Simulation summary

Crystal	Symmetry	System	Method	Remark	Result
adsorbate-free Mo(110)	-	surface Mo atom (bonded to H and 10 Mo, and to C of the adsorbate; level with the adsorbate-free surface's top heavy atom) beside intact adsorbed MgCp2, coverage 0.89 per nm²	r2SCAN+rVV10	partly dissociated, with a bond stretched by over 18%	r(Mo-H) 1.96 angstrom; shortest Mo-Mo bond distance 2.62 angstrom; maximum Mo–Mo bond length 3.17 angstrom; bond length between surface Mo and adsorbate C 2.35 angstrom
a Ga vacancy near the interface of pseudomorphic Al0.5Ga0.5N on GaN(0001)	-	1.0 Å into the Al0.5Ga0.5N from interface 2, the N face, (000-1), of GaN against Al0.5Ga0.5N, at a site bonded to 4 N	HSE06	one site in one model; the defect moves or rebonds away from this site; this method missed its lab check	effective U for charge state +3 0.98 eV
InGaZnO4 (R3m) containing 1.4×10²¹ cm⁻³ of Y_Zn defects (11.1% of Zn sites)	-	crystal with Ga and Zn in separate layers, periodic array of neutral dopants, at the undoped r2SCAN lattice, no spin-orbit coupling	TASK on r2SCAN geometries	the same calculation in HSE06 missed its lab check	c-axis electron conductivity mass of the pristine host under equivalent rigid-band n-type doping 0.557 m_0; basal-plane (⊥ c) electron conductivity mass of the pristine host under equivalent rigid-band n-type doping 0.444 m_0
α-cristobalite SiO2(101) surface with a single-silanol density of 4.9 nm⁻²	-	reaction O-V(NEtMe)3* → O-V(NEtMe)(NMeCHMe)* + HNEtMe (hydrogen transfer between ligands; following O-H* + V(NEtMe)4 → O-V(NEtMe)3* + HNEtMe; the grafted V is bonded to one O of the surface), 1.63 nm² cell	ωB97M-V//r2SCAN+rVV10	not checked against measurements	energy of reaction to the separated products 1.54 eV; reaction energy to separated products at the most favorable site found 1.44 eV; energy of reaction to the adsorbed products (desorption not included) 0.62 eV; desorption energy E_des (gaseous product) 0.93 eV
clean m-ZrO2(-111)	-	surface Zr atom (bonded to 6 O, and to Br of the adsorbate; 1.3 Å below the adsorbate-free surface's top heavy atom; one of 3 alike) beside reacted SiBr4 (split into Br3Si (on O and Zr) and Br (on Zr)), coverage 0.75 per nm²	r2SCAN on r2SCAN+rVV10 geometries	other products may be lower	ground-state QTAIM charge of Zr 2.61 e; Bader charge on Zr in the core-hole state, including the charge of the hole 2.62 e; full span of initial-state Zr 3d5/2 XPS shifts within the set of like atoms (highest − lowest) 0.44 eV
Nb2N (diniobium nitride)	P-31m, No. 162	chlorine trapped by the nitrogen vacancy, the lowest of the inequivalent N sites, Cl next to 6 Nb	r2SCAN	not checked against measurements; the lowest interstitial has a host atom off its site, which may take a high barrier to reach; in the undisturbed crystal it would dissolve less, bind to vacancies more strongly and perhaps move faster	vacancy trapping energy of interstitial chlorine neglecting zero-point energy (positive when trapping is favorable) 2.29 eV; interstitial Cl–vacancy binding energy including zero-point energy (positive = attractive) 2.29 eV
amorphous indium-gallium oxide (2:1 In:Ga)	-	O atom (bonded to 4 In at 2.06 to 2.36 Å), defect-free, quenched sample 4	r2SCAN with semicore states	such values missed their lab check; a learned potential made the glass	C_Q(¹⁷O) 1.42 MHz
α-aluminum oxide	R-3c, No. 167	pair made of a Mg-on-Al substitution and a Hf-on-Al substitution (MgAl–HfAl), in its lowest form at each charge	HSE06	the supercell may bias an open shell's anisotropy; not checked against measurements	strain derivative of the defect formation energy, dE_f/dε, for biaxial tension in the (001) plane, q = +1, E_F at the VBM -345 meV/%; minimum ∂E_form/∂ε over orientations, uniaxial tension along [100] with lateral relaxation, charge state +1, Fermi level at E_v -135 meV/%; formation energy change per unit tensile strain under [100] uniaxial stress, highest value over orientations, q = +1, E_F at the valence band maximum -112 meV/%
cubic diamond (carbon)	-	substitutional Cr (CrC), charge -1, spin 1/2, about D2d symmetry, nucleus: Cr with 12 C at 1.78 to 2.57 Å, part of the defect and with the most spin	HSE06	not checked against measurements	C_Q(⁵³Cr) -24.9 MHz; quadrupolar asymmetry parameter η_Q 0.00
gaseous NiCl2(tmeda)⁺	-	quartet, cation of: dichloro(tetramethylethylenediamine)nickel	r2SCAN-D4//ωB97X-D3(BJ)	a ground state's spin is unsure	ΔE_el(quartet → doublet) 0.16 eV
zircon-type ZrSiO4	-	pair made of an Al-on-Si substitution and an Al-on-Si substitution (AlSi–AlSi), charge -1, spin 1/2, about Cs symmetry, nucleus: Zr with 8 O at 2.08 to 2.32 Å, 2.22 Å from the atom with the most spin	r2SCAN on HSE06 geometries	this charge is never the stable one	⁹¹Zr quadrupole coupling constant C_Q 10.4 MHz; N↑ − N↓ in the atom's Voronoi cell -0.013 electrons
a-InGaZnO4 at a low density of 5.24 g/cm³	-	O atom (neighbours Zn at 1.91 Å (which has 3 O), In at 2.06 Å (4 O), In at 2.29 Å (6 O); 1.98 Å from the defect) with the most spin in its sphere at an O vacancy with one H 3.8 Å away (charge 0; as H on metal; the missing O was bonded to 1 In and 2 Zn; the metals nearest to the vacant site are Zn at 1.8 Å, In at 1.9 Å, Zn at 2.1 Å, Zn at 2.5 Å and Zn at 3.2 Å)	LAK on r2SCAN geometries	a learned potential made the glass; this form is never the stable one in HSE06	s-projected atomic spin population (PAW sphere) 0.008 electrons; n_p↑ − n_p↓ within the atomic PAW sphere 0.127 electrons